First-principles data

According to DFT-PBEsol, Rb$_2$PdAs$_2$ [#63] has a highest zone-centre vibration of the computed cell of 282.8 cm⁻¹.
According to LC-ωPBE, MgVO$_2$ [#12] (uniaxial strain ∥ [100]: +2%) has a highest zone-centre vibration of the computed cell of 576.9 cm⁻¹, a largest spin moment on one atom of 2.393 μB, an energy relative to the unstrained cell of 3.130 meV/atom and a uniaxial stress, positive in tension of 5.170 GPa.
At the DFT-r2SCAN level, Na$_2$CdSSe [#8] shows a highest zone-centre vibration of the computed cell of 291.6 cm⁻¹.
According to DFT-PBEsol, Si$_2$SO$_3$ [#5] has a highest zone-centre vibration of the computed cell of 1041 cm⁻¹ and an energy of mixing from SiS2 and SiO2 in the I-42d structure of 61.78 meV/atom.
According to DFT-HSE06, Ca$_2$Li$_2$HfSe$_5$ [#12] has a highest zone-centre vibration of the computed cell of 420.7 cm⁻¹.
At the DFT-r2SCAN level, Sc$_6$TeO$_{12}$ [#148] shows a highest zone-centre vibration of the computed cell of 755.8 cm⁻¹.
According to DFT-r2SCAN, NaSbTe$_2$ [#12] has a highest zone-centre vibration of the computed cell of 164.5 cm⁻¹.
According to PET-OMat-S+D3(BJ) (machine-learned potential), BiSI [P3m1] has a highest zone-centre vibration of the computed cell of 242.0 cm⁻¹.
According to DFT-PBEsol, FrCsPtH$_2$ [#63] has a highest zone-centre vibration of the computed cell of 1973 cm⁻¹ and an energy of mixing from Fr2PtH2 and Cs2PtH2 in the I4/mmm structure of 0.420 meV/atom.
At the DFT-r2SCAN level, HfGe$_5$N$_8$ [#82] shows a highest zone-centre vibration of the computed cell of 876.9 cm⁻¹.
According to SevenNet-0 (machine-learned potential), V$_3$CrW$_2$ [#38] has a highest zone-centre vibration of the computed cell of 208.2 cm⁻¹ and an energy of mixing from V2W and Cr2W in the I4/mmm structure of -18.00 meV/atom.
At the EAM (force field) level, Ta$_2$Al$_5$Co [#65] (remark: not the ground state; doubtful: it relaxed to a cell whose proportions differ from the given one's by over 8%) shows a highest zone-centre vibration of the computed cell of 325.9 cm⁻¹ and an energy of mixing from TaAl3 and TaCo3 in the I4/mmm structure of -16.42 meV/atom.
At the DFT-HSE06 level, ordered K$_{0.75}$Rb$_{0.25}$ClF [#38] shows a highest zone-centre vibration of the computed cell of 491.8 cm⁻¹ and an energy of mixing from RbClF and KClF in the I4/mmm structure of 3.946 meV/atom.
According to DFT-r2SCAN, ordered InAs$_{0.5}$P$_{0.5}$ [#8] has a highest zone-centre vibration of the computed cell of 313.0 cm⁻¹ and an energy of mixing from InP and InAs in the P63mc structure of 5.665 meV/atom.
At the MACE-MPA-0 (machine-learned potential) level, LiScAgGa [#119] shows a highest zone-centre vibration of the computed cell of 372.6 cm⁻¹.
At the DFT-r2SCAN level, Cr2SnGe3 [Amm2] shows a highest zone-centre vibration of the computed cell of 288.4 cm⁻¹ and an energy of mixing from CrSn2 and CrGe2 in the I4/mmm structure of 55.08 meV/atom.
At the PET-OMat-S+D3(BJ) (machine-learned potential) level, ZnCd3SSe2Te [Amm2] shows a highest zone-centre vibration of the computed cell of 241.6 cm⁻¹ and an energy of mixing from Cd4SSe2Te and Zn4SSe2Te in the Amm2 structure of 40.67 meV/atom.
According to PET-MAD-S 1.6+D3(BJ) (machine-learned potential), MgAlBF$_8$ [#8] has a highest zone-centre vibration of the computed cell of 1154 cm⁻¹ and an energy of mixing from MgB2F8 and MgAl2F8 in the C2/m structure of 11.04 meV/atom.
According to optB88-vdW, Bi$_2$SeTe$_2$ [#12] has a highest zone-centre vibration of the computed cell of 146.3 cm⁻¹.
According to DFT-PBEsol, BaCaSbH [P-6m2] has a highest zone-centre vibration of the computed cell of 860.0 cm⁻¹.
According to PET-OMAD-S (machine-learned potential), Rb2LuGaBr5Cl [P1] has a highest zone-centre vibration of the computed cell of 213.3 cm⁻¹.
At the DFT-r2SCAN level, ordered Sn$_{0.25}$Ge$_{0.75}$O [#146] shows a highest zone-centre vibration of the computed cell of 501.5 cm⁻¹ and an energy of mixing from SnO and GeO in the P213 structure of -7.563 meV/atom.
According to DFT-r2SCAN, wurtzite GaAs has a highest zone-centre vibration of the computed cell of 267.1 cm⁻¹.
According to PET-OMAD-S (machine-learned potential), Ta$_2$Au$_3$ [#69] has a highest zone-centre vibration of the computed cell of 160.4 cm⁻¹.